Task: estimate the DFT-LDA result for the (110) surface of YZrCo2 [P4/mmm] (4.5 Å film).
Answer: WF 3.50 eV

Q: What does DFT (PBEsol) give for WMoCrC3 [P3m1]?
A: The E_f is -0.15 eV per atom.

Task: estimate the rev-vdW-DF2 result for the neutral selenium vacancy (site 3 of 3) in trigonal Pt₅S₄Se₆ [P3̄m1] (60-atom simulation cell, with respect to the elemental phases) (remark: doubtful: it includes the strain energy of another functional's geometry).
Answer: formation energy E_f 1.81 eV

Q: What does HSE12s give for a zirconium-on-vanadium substitution in CsCl-type VRu (substitution level 1/16)?
A: The density of states N(E) averaged over approximately EF ± 0.4 eV is 0.862 states/eV per atom.

Task: estimate the GW (G₀W₀@r²SCAN) result for an indium-on-bismuth substitution in rhombohedral GeBi₂Te₄ [R3̄m] (substitution level 1/8).
Answer: calculated width of the largest electronic gap close to EF 0.788 eV and calculated ε(lowest unoccupied) − ε(highest occupied) 0.788 eV
As measured, undoped GeBi2Te4 (R-3m) has a band gap of 0.18 eV.

Q: What does DFT (PBEsol) give for a platinum-on-silicon substitution (site 1 of 2) in triclinic SiO₂ [P1̄] (substitution level 1/12) (remark: doubtful: two programs disagree under PBEsol)?
A: The largest single-site spin moment (m_max) is 0.906 μ_B.

Q: What does r²SCAN+rVV10 give for the (110) surface of tetragonal RbAgC₂ [P4/mmm] (film thickness 15.8 Å)?
A: The calculated direct band gap is 2.679 eV.

Task: estimate the DFT (PBEsol) result for orthorhombic Ba₃Sr₂Pt [Immm].
Answer: density of states N(E) averaged over approximately EF ± 0.2 eV 0.971 states/eV per atom, Voigt–Reuss–Hill shear modulus 8.17 GPa, Young's modulus (Voigt–Reuss–Hill average) 20.47 GPa, νH 0.252, vL (polycrystal) 2.370 km s⁻¹ and transverse sound velocity vt of the polycrystalline aggregate 1.364 km s⁻¹

Q: What does r2SCAN meta-GGA give for La6SbBi3As2 [C2] (remark: doubtful: it includes the strain energy of another functional's geometry)?
A: The E_f is -1.49 eV per atom.

Q: What does DFT (PBEsol) give for monoclinic Cu₂HgSiTeS₃ [Cm]?
A: The excess enthalpy over a mechanical mixture of I4̄2m Cu₂HgSiTe₄ and I4̄2m Cu₂HgSiS₄ is 29.50 meV atom⁻¹.

Q: What does OFR2 give for a phosphorus-on-tellurium substitution in tetragonal Y₅Te [P4/mmm] (substitution level 1/4)?
A: The density of states N(E) averaged over approximately EF ± 0.4 eV is 1.343 states/eV per atom.

Q: What does SevenNet-l3i5 (machine-learned potential) give for the (100) surface of monoclinic Ba₂CaB₂S₆ [C2/m] (film thickness 9.9 Å)?
A: The specific surface energy is 0.36 J m⁻².

Task: estimate the HSE06 hybrid DFT result for a neutral oxygen interstitial in orthorhombic Sc₄TeSe₃ [Pmmm] (32-atom simulation cell, with respect to the elemental phases) (remark: doubtful: it includes the strain energy of another functional's geometry).
Answer: formation energy E_f -4.49 eV

Task: estimate the DFT (PBEsol) result for rhombohedral Mg₃VRh₄ [R3̄m].
Answer: density of states N(E) averaged over approximately EF ± 0.4 eV 0.469 states/eV per atom

Q: What does HSE06 hybrid DFT give for CoRh3As4P4 [P1]?
A: The density is 7.109 g/cm³, the ⟨dNN⟩ is 2.286 Å, the length of lattice vector a is 5.857 Å, the b lattice parameter is 5.851 Å, the cell parameter along the c axis is 5.899 Å and the avg. distance from Rh to its 7 NNs is 2.440 Å.

Q: What does PET-OMat-S+D3(BJ) (machine-learned potential) give for monoclinic HfS₂ [C2/m]?
A: The atomic volume is 21.8 Å³/atom.

Q: What does WC give for a gold-on-cobalt substitution (next to 9 Co and 3 Rh) in trigonal RuRh₂Co₂ [P3m1] (x_Au = 25%)?
A: The density of states N(E) averaged over approximately EF ± 0.4 eV is 1.240 states/eV per atom, the spin polarization near the Fermi level is -8.99 %, the total spin moment per cell is 4.925 μ_B and the largest single-site spin moment (m_max) is 1.720 μ_B.

Task: estimate the r2SCAN meta-GGA result for an indium-on-gallium substitution (9-fold site) in hexagonal Nb₅Ga₄ [P6₃/mcm] (substitution level 1/16).
Answer: density of states N(E) averaged over approximately EF ± 0.4 eV 0.456 states/eV per atom

Q: What does BEEF-vdW give for the (110) surface of tetragonal Zr₅NiZn₄ [P4/mmm] (film thickness 9.2 Å)?
A: The density of states N(E) averaged over approximately EF ± 0.2 eV is 1.048 states/eV per atom.

Task: estimate the HSE06 hybrid DFT result for the (0001) surface of MnIr2Al4 [R-3m] (20.1 Å film) (remark: doubtful: it includes the strain energy of another functional's geometry).
Answer: specific surface energy 1.83 J m⁻²

Task: estimate the DFT (PBEsol) result for the (101̄0) surface of trigonal SnSiGe₂ [P3̄m1] (H-terminated 10.7 Å slab).
Answer: conduction band minimum below the vacuum level 4.04 eV

Task: estimate the DFT (PBEsol) result for tetragonal YScRuAg [P4mm].
Answer: density of states N(E) averaged over approximately EF ± 0.4 eV 0.564 states/eV per atom

Task: estimate the BEEF-vdW result for monoclinic Ni₃Cu₄ [C2/m] (remark: doubtful: it includes the strain energy of another functional's geometry).
Answer: E_f 0.04 eV per atom

Q: What does r2SCAN meta-GGA give for a neutral Ca vacancy in Ca2FeSbO6 [P21/c] (40-atom cell) (remark: not the ground state)?
A: The total spin moment per cell is 18 μ_B and the largest single-site spin moment (m_max) is 4.016 μ_B.

Q: What does DFT (PBEsol) give for triclinic Ag₂AuIn₂Sb₂ [P1̄]?
A: The atomic volume is 23.6 Å³/atom.

Task: estimate the DFT (PBEsol) result for a vanadium-on-hafnium substitution (9-fold site) in orthorhombic Hf₂MoPtSi₂ [Pmn2₁] (substitution level 1/8).
Answer: density of states N(E) averaged over approximately EF ± 0.4 eV 0.555 states/eV per atom

Task: estimate the HSE06 hybrid DFT result for trigonal Rh₂Co [P3̄m1].
Answer: calculated bandgap energy 0.00 eV

Task: estimate the PET-MAD-S 1.6 (machine-learned potential) result for tetragonal InAlS₂ [I4/mcm].
Answer: C44 19.95 GPa, νH 0.258, vL (polycrystal) 4.332 km s⁻¹, transverse sound velocity vt of the polycrystalline aggregate 2.476 km s⁻¹ and ΘD (elastic) 288.1 K

Task: estimate the DFT (PBEsol) result for the (010) surface of monoclinic TaNbN [P2₁/m] (film thickness 4.6 Å).
Answer: specific surface energy 2.93 J m⁻²

Task: estimate the HSE06 hybrid DFT result for the (010) surface of orthorhombic MnIr₅ [Cmmm] (film thickness 5.7 Å).
Answer: net magnetic moment μ 0.41 Bohr magnetons per atom

Q: What does DFT-LDA give for a neutral Cr-on-Tl antisite in Tl2Cr2PbO8 [R-3m] (26-atom cell, from the pure elements) (remark: doubtful: it includes the strain energy of another functional's geometry)?
A: The formation energy E_f is 1.03 eV.

Task: estimate the rVV10 result for a sheet of Hf3TiTe8 [R-3m] (2 layers).
Answer: WF 4.97 eV